First-principles data

Q: What does r2SCAN+D3(BJ) give for Cl_S (site 1 of 4) in Zr2TiVS8 (P-3m1) (1 in 24)?
A: The calculated energy separation between the highest filled and lowest empty states is 0.000 eV.

Task: estimate the rVV10 result for USOCl2 (R3m) (remark: doubtful: the cell and its end members may not have kept one structure).
Answer: ΔH_mix relative to UO2Cl2 (R-3m) and US2Cl2 (R-3m) 18.23 meV per atom

Q: What does DFT-HSE06 give for Hg_In in La2InBi5 (Cmmm) (1 in 4)?
A: The N(E) within ~0.4 eV of E_F is 0.502 states/eV per atom.

Task: estimate the r2SCAN+D3(BJ) result for a (001)-oriented surface of Cu8Sn (I4/mmm) (5.6 Å film).
Answer: workfunction 4.45 eV

Task: estimate the DFT-HSE06 result for a slab cut parallel to the (001) plane of TiPt4 (about 14 Å thick (on the ordered crystal's own axes), with Ir for the outermost Pt).
Answer: calculated electronic band gap 0.00 eV

Task: estimate the DFT-r2SCAN result for a (100)-oriented surface of Mn2B (I4/mcm) (5.0 Å film).
Answer: calculated electronic band gap 0.00 eV
Experiment gives bulk Mn2B (phase not stated) a band gap of 0 eV (a metal, no gap).

Task: estimate the vdW-DF-cx result for the (100) surface of YZrAs (P4/nmm) (8.1 Å film) (remark: doubtful: it includes the strain energy of another functional's geometry).
Answer: surface energy γ 1.69 J/m2

Task: estimate the DFT-HSE06 result for W6Co3NiAl6 (P-6) (remark: doubtful: it includes the strain energy of another functional's geometry).
Answer: formation energy from the elements 0.21 eV/atom